DFT results

r²SCAN+rVV10 run on Rb2HgTiS4 (Fddd) finished: conduction-band effective mass = 5.50 m_0
r²SCAN+rVV10 run on In3Te (No. 44) finished: nearest-neighbour In–Te distance = 3.04 angstrom
r²SCAN+rVV10 run on C11H14Cl2F4N2OOs (No. 2) finished: width of the fully spin-polarized energy window below the VBM = 0.54 eV, width of the fully spin-polarized energy window above the CBM = 0.32 eV
r2SCAN run on Ti4W2C3S3 (C2/c) finished: Ti 3d orbital occupancy per atom = 2.9, centroid of the occupied Ti 3d PDOS (EF = 0) = -3.48 eV, W 5d orbital occupancy per atom = 4.8, centroid of the occupied W 5d PDOS (EF = 0) = -4.40 eV, C 2p orbital occupancy per atom = 3.4, centroid of the occupied C 2p PDOS (EF = 0) = -4.80 eV